Computed values

[HISS] nitrogen on oxygen's site with extra fluorine near the interface of amorphous SiO2 on amorphous InGaZnO4, model 2, 3.5 Å into the amorphous InGaZnO4 from interface 1 (remark: one site in one model; the defect moves or rebonds away from this site; an unsure charge correction; includes a wider rearrangement of the stack; not checked against measurements): fluorine binding energy (positive when bound, relative to the free atom) for a charge-conserving reaction at q = +6 = 4.39 eV, energy gain on capture of a free F atom (positive if bound), Fermi level at the a-InGaZnO4 valence band maximum = 2.17 eV
[DFT (r2SCAN)] bismuth in place of an copper atom in amorphous Cu50Ta50, mean over sites (remark: not checked against measurements; a learned potential made the glass; only 1 site gave a value; sites were chosen for an easy hop of the host's atom): E_bind to an adjacent Cu vacancy (> 0 for attraction) = 0.16 eV, ΔE‡ for the hop into a neighboring Cu vacancy = 0.91 eV
[hybrid DFT (HSE06)] β-silicon nitride, silicon–hafnium complex (Si(N)–Hf(Si)), charge -2, spin 1/2, on the N site with 3 Si at a mean 1.74 Å, about C1 symmetry, nucleus: N with 3 Si at 1.74 to 1.75 Å, 2.79 Å from the atom with the most spin: p contribution to the site's PAW-sphere spin magnetisation = 0.025 electrons
[rev-vdW-DF2] CHCHCCH(O)CH2CH2CC* + O* -> CHCHCCH(O)CH2CHCC* + OH* on Rh (100): dTS(C-H), breaking bond = 1.40 Å, d(H–O) at the transition state for the incipient bond = 1.20 Å, magnitude of the imaginary vibrational wavenumber at the saddle point, slab kept rigid = 1308 cm-1, transition-state net Bader charge of the adsorbate = -1.68 e, ΔZPE‡ (forward) = -0.14 eV
[r2SCAN+rVV10] molybdenum disulfide [P6_3/mmc], 2H polytype, in shear on (10-10) along [-12-10], other stresses relaxed (remark: past the first instability in r2SCAN+rVV10): strain perpendicular to the slip plane at a shear strain of 17.5% = 3.0 %, strain perpendicular to the slip plane at a shear strain of 21% = 4.1 %, strain perpendicular to the slip plane at a shear strain of 24.5% = 5.3 %
[RPBE] diffusion of Mg within the plane of the Σ3 (111)/[1-10] symmetric tilt GB of FCC Al (remark: the same calculation in r2SCAN missed its lab check): substitutional Mg energy relative to the most stable Mg site there = 0.00 eV, energy of the Mg_Al–V_Al pair relative to the most stable Mg state there = 0.55 eV
[a mean-field microkinetic model on RPBE//rev-vdW-DF2 (worse than guessing on published processes)] thermal ALD of CuAl2 on Al-terminated θ-CuAl2(001) from Cu(P(CH3)3)Cp, then AlH(CH3)2, doses: 10 Pa for 2 s then 100 Pa for 10 s, with 5 s purges (remark: this model missed its lab check; the precursor already loosens a ligand as it lands; the model has no sink for the precursor's carbon, so any that stays limits growth; saturation is unsure, as dense layers rebuild the surface; the cycles deposit an excess of the co-reactant's metal, off the film's composition, with solid C favoured; the amount may depend on the film's assumed reach; the co-reactant alone keeps depositing its own metal): net number of Cu atoms deposited per unit area per cycle at 200 °C = 18 atoms/nm²
[PBEsol ΔSCF on r2SCAN+rVV10 geometries] uncovered (110) face of tantalum, Cl atom (bonded to 3 Ta of the surface) of reacted SiMe3Cl (split into C3H9Si (on Ta) and Cl (on Ta)), coverage 0.81 per nm² (remark: its lab check passed, but had no case like this; other products may be lower): Cl 2p3/2 core-level binding energy relative to EF (calibrated against one experimental peak) = 199.82 eV